Calculated properties

## La3Si2 (space group P4/mbm, tetragonal)
LDA results
density of states within about 0.4 eV of the Fermi level: 1.039 states/eV per atom

## WMoSTe3 (space group C2/m), sheet, 2 layers
PBE results
ionization potential: 5.1 eV

## SnS (space group Pnma, orthorhombic)
SevenNet-0 (machine-learned potential) results
energy of formation: -0.5 eV per atom
measured: formation enthalpy = -100.4 kJ/mol (298 K, marked uncertain)

## BaMg2Pb2 (space group P4/nmm, tetragonal), (100) surface plane, 9.9 Å thick
PBEsol results
density of states within about 0.2 eV of the Fermi level: 0.390 states/eV per atom